Calculated properties

MACE-MPA-0+D3(BJ) (machine-learned potential) run on Be2Ge2PSb3 (C2) finished: ΔHf = 0.04 eV atom⁻¹
GGA-PBEsol run on Sn2AuNi2 (P3m1) finished: ΔHf = -0.25 eV atom⁻¹
r2SCAN-L run on MoWTaSe6 (Cm), two-dimensional (2D) nanosheet, 1 layer (remark: doubtful: it includes the strain energy of another functional's geometry) finished: ΔHf = -0.70 eV atom⁻¹
GGA-PBEsol run on NiCoMn2 (I-4m2) (remark: doubtful) finished: ΔHf = -0.05 eV atom⁻¹
GGA-PBEsol run on In9GaSnPb (Pmm2) finished: ΔHf = 0.01 eV atom⁻¹
rVV10 run on ScTe3 (Cmcm) finished: ΔHf = -0.64 eV atom⁻¹
r2SCAN+D3(BJ)+SOC run on CdCaI4 (C2/m) finished: ΔHf = -1.51 eV atom⁻¹
optB88-vdW run on ordered LaIn0.5Ga0.5 (P4/mmm) (remark: doubtful: it includes the strain energy of another functional's geometry) finished: ΔHf = -0.54 eV atom⁻¹
HSE run on LiAu2PO4 (I-4) (remark: doubtful: it includes the strain energy of another functional's geometry) finished: ΔHf = -1.28 eV atom⁻¹
r2SCAN+D3(BJ) run on Sn2SiGeS4Se4 (P-1) finished: ΔHf = -0.40 eV atom⁻¹
GGA-PBEsol run on Ga2Ta5C3 (R-3m) finished: ΔHf = -0.62 eV atom⁻¹
SG4 run on Cd3ZnMg2SeSTe4 (Cm) (remark: doubtful: it includes the strain energy of another functional's geometry) finished: ΔHf = -0.56 eV atom⁻¹